Calculated properties

Gd$_{2}$MgO$_{6}$Rh (P2$_{1}$/c, No. 14); r²SCAN; electrons per atom (filled shells, O 2p): 5.0; band centre from the Fermi level (filled shells, O 2p): -3.26 eV
SbSe$_{7}$Sn$_{4}$ (Cm, No. 8); r²SCAN+rVV10; electrons per atom (filled shells, Sn 5s): 1.7; band centre from the Fermi level (filled shells, Sn 5s): -6.59 eV; electrons per atom (filled shells, Sn 5p): 1.9; electrons per atom (filled shells, Sb 5s): 1.9; band centre from the Fermi level (filled shells, Sb 5s): -8.95 eV; electrons per atom (filled shells, Sb 5p): 2.5
AsLa$_{2}$Pd$_{6}$ (R$\bar{3}$m, No. 166); r²SCAN; electrons per atom (filled shells, As 4s): 1.5; band centre from the Fermi level (filled shells, As 4s): -12.18 eV; electrons per atom (filled shells, As 4p): 3.6; band centre from the Fermi level (filled shells, As 4p): -4.30 eV
Ga$_{4}$Ru$_{5}$V (P4/mmm, No. 123); r²SCAN; electrons per atom (filled shells, Ga 4p): 2.0; band centre from the Fermi level (filled shells, Ga 4p): -4.04 eV
C5H2AgN5 (Pna21); r²SCAN+rVV10; electrons per atom (filled shells, H 1s): 0.5; band centre from the valence band top (filled shells, H 1s): -8.11 eV
C$_{4}$SbTi$_{6}$ (Cmcm, No. 63); r²SCAN; electrons per atom (filled shells, Sb 5p): 3.7; band centre from the Fermi level (filled shells, Sb 5p): -4.06 eV
BaO$_{8}$SbV$_{2}$ (P$\bar{3}$, No. 147); r²SCAN+U; electrons per atom (filled shells, Sb 5p): 1.0; band centre from the Fermi level (filled shells, Sb 5p): -8.00 eV; electrons per atom (filled shells, O 2p): 4.9; band centre from the Fermi level (filled shells, O 2p): -5.36 eV
Na2PdTeO6 (P-31c); r²SCAN; electrons per atom (filled shells, Pd 4d): 7.9; band centre from the valence band top (filled shells, Pd 4d): -3.52 eV; electrons per atom (filled shells, Te 5s): 0.8; band centre from the valence band top (filled shells, Te 5s): -9.51 eV; electrons per atom (filled shells, Te 5p): 1.3; band centre from the valence band top (filled shells, Te 5p): -5.40 eV
BeCs$_{2}$GeTe$_{4}$ (Fddd, No. 70); r²SCAN+rVV10; electrons per atom (filled shells, Cs 5p): 6.0; band centre from the valence band top (filled shells, Cs 5p): -8.60 eV; electrons per atom (filled shells, Ge 4s): 1.4; band centre from the valence band top (filled shells, Ge 4s): -9.10 eV; electrons per atom (filled shells, Ge 4p): 2.4; electrons per atom (filled shells, Te 5s): 1.7
Sc6CoAg2 (Amm2); r²SCAN; electrons per atom (filled shells, Sc 3d): 1.9; band centre from the Fermi level (filled shells, Sc 3d): -1.27 eV; electrons per atom (filled shells, Co 3d): 8.0; band centre from the Fermi level (filled shells, Co 3d): -1.89 eV; electrons per atom (filled shells, Ag 4d): 9.7; band centre from the Fermi level (filled shells, Ag 4d): -5.30 eV
CsK2Yb(PO4)2 (P-3m1); r²SCAN; electrons per atom (filled shells, Yb 4f): 13; band centre from the valence band top (filled shells, Yb 4f): -1.26 eV; electrons per atom (filled shells, P 3p): 1.1; band centre from the valence band top (filled shells, P 3p): -4.90 eV; electrons per atom (filled shells, O 2p): 5.1; band centre from the valence band top (filled shells, O 2p): -2.58 eV
NbPd4Al5 (P4/mmm); r²SCAN; electrons per atom (filled shells, Nb 4d): 4.4; band centre from the Fermi level (filled shells, Nb 4d): -2.26 eV; electrons per atom (filled shells, Pd 4d): 9.4; band centre from the Fermi level (filled shells, Pd 4d): -4.23 eV; electrons per atom (filled shells, Al 3p): 2.2; band centre from the Fermi level (filled shells, Al 3p): -4.18 eV
Ir$_{5}$WZr$_{6}$ (Immm, No. 71); r²SCAN; electrons per atom (filled shells, Zr 4d): 3.0; band centre from the Fermi level (filled shells, Zr 4d): -3.23 eV; electrons per atom (filled shells, W 5d): 5.2; band centre from the Fermi level (filled shells, W 5d): -1.92 eV; electrons per atom (filled shells, Ir 5d): 8.0; band centre from the Fermi level (filled shells, Ir 5d): -3.49 eV
C$_{4}$H$_{8}$AgNO$_{3}$S$_{2}$ (P2$_{1}$/c, No. 14); r²SCAN+rVV10; electrons per atom (filled shells, Ag 4d): 9.8; band centre from the valence band top (filled shells, Ag 4d): -2.96 eV; electrons per atom (filled shells, C 2p): 3.1; band centre from the valence band top (filled shells, C 2p): -5.90 eV; electrons per atom (filled shells, O 2p): 4.5; band centre from the valence band top (filled shells, O 2p): -3.94 eV
Bi$_{2}$Br$_{9}$Cs$_{2}$Rb (P321, No. 150); r²SCAN+rVV10; electrons per atom (filled shells, Bi 6p): 2.1; electrons per atom (filled shells, Br 4p): 5.5; band centre from the valence band top (filled shells, Br 4p): -1.56 eV
Pt$_{3}$Sn$_{4}$U$_{3}$ (I$\bar{4}$3d, No. 220); r²SCAN; electrons per atom (filled shells, U 6d): 2.7; band centre from the Fermi level (filled shells, U 6d): -2.76 eV; electrons per atom (filled shells, U 5f): 2.9; band centre from the Fermi level (filled shells, U 5f): -0.67 eV; electrons per atom (filled shells, Pt 5d): 8.8; band centre from the Fermi level (filled shells, Pt 5d): -3.81 eV
NH4Mg(HSO4)(SO4)·2H2O (P-1); r²SCAN+rVV10; electrons per atom (filled shells, O 2p): 5.0; band centre from the valence band top (filled shells, O 2p): -2.99 eV
As$_{2}$LiNaSn (C2/m, No. 12); r²SCAN+rVV10; electrons per atom (filled shells, Sn 5s): 1.3; band centre from the valence band top (filled shells, Sn 5s): -7.81 eV; electrons per atom (filled shells, Sn 5p): 2.3; electrons per atom (filled shells, As 4s): 1.7; band centre from the valence band top (filled shells, As 4s): -10.19 eV; electrons per atom (filled shells, As 4p): 4.1
Cu$_{2}$MoPt$_{9}$ (P4/mmm, No. 123); r²SCAN; electrons per atom (filled shells, Mo 4d): 5.1; band centre from the Fermi level (filled shells, Mo 4d): -3.55 eV; electrons per atom (filled shells, Pt 5d): 8.9; band centre from the Fermi level (filled shells, Pt 5d): -3.63 eV; electrons per atom (filled shells, Cu 3d): 9.7; band centre from the Fermi level (filled shells, Cu 3d): -2.13 eV
Y2Pd4SnGe3 (P-4m2); r²SCAN; electrons per atom (filled shells, Y 4d): 1.9; band centre from the Fermi level (filled shells, Y 4d): -2.37 eV; electrons per atom (filled shells, Pd 4d): 9.3; band centre from the Fermi level (filled shells, Pd 4d): -3.69 eV; electrons per atom (filled shells, Sn 5s): 1.3; band centre from the Fermi level (filled shells, Sn 5s): -7.93 eV
Hf5ZnIn3 (P63/mcm); r²SCAN; electrons per atom (filled shells, In 5p): 2.5; band centre from the Fermi level (filled shells, In 5p): -2.32 eV
BO$_{3}$Y (Ama2, No. 40); r²SCAN; electrons per atom (filled shells, Y 4d): 1.1; band centre from the valence band top (filled shells, Y 4d): -3.22 eV; electrons per atom (filled shells, B 2p): 1.0; band centre from the valence band top (filled shells, B 2p): -4.42 eV; electrons per atom (filled shells, O 2p): 4.9; band centre from the valence band top (filled shells, O 2p): -2.72 eV
Br$_{2}$Cl$_{2}$Nb (Immm, No. 71); r²SCAN+rVV10; electrons per atom (filled shells, Nb 4d): 3.7; electrons per atom (filled shells, Br 4p): 5.2; band centre from the valence band top (filled shells, Br 4p): -2.80 eV; electrons per atom (filled shells, Cl 3p): 5.3; band centre from the valence band top (filled shells, Cl 3p): -2.77 eV
Cu$_{9}$Dy$_{2}$Mn$_{3}$P$_{7}$ (P$\bar{6}$, No. 174); r²SCAN; electrons per atom (filled shells, Dy 5d): 2.4; electrons per atom (filled shells, Mn 3d): 5.6; band centre from the Fermi level (filled shells, Mn 3d): -3.57 eV; electrons per atom (filled shells, Cu 3d): 9.7; band centre from the Fermi level (filled shells, Cu 3d): -4.00 eV; electrons per atom (filled shells, P 3p): 4.3